Computed values

PET-OMAD-S (machine-learned potential) run on hexagonal scandium monotelluride in P6_3mc finished: energy relative to the NiAs-type phase = 518.9 meV/atom
PET-MAD-S 1.6 (machine-learned potential) run on tetragonal molybdenum mononitride in I4/mmm (remark: doubtful: it includes the strain energy of another functional's geometry) finished: energy relative to the NiAs-type phase = 260.0 meV/atom
PET-MAD-S 1.6 (machine-learned potential) run on TcN in F-43m finished: energy relative to the NiAs-type phase = -14.83 meV/atom
PET-MAD-S 1.6 (machine-learned potential) run on SC16 gallium arsenide finished: energy relative to the NiAs-type phase = -283.6 meV/atom